{"formula": "CoIrAl", "sg": "F-43m", "case": "spins up-up-down", "xc": "PBEsol+SOC", "density of states N(E) averaged over approximately EF ± 0.4 eV [states/eV per atom]": 1.091, "maximum local spin moment [Bohr magnetons]": 1.664, "largest magnitude of the atomic orbital moment μL [Bohr magnetons]": 0.134, "E − E(parallel-spin start) [meV per Co atom]": 126.2}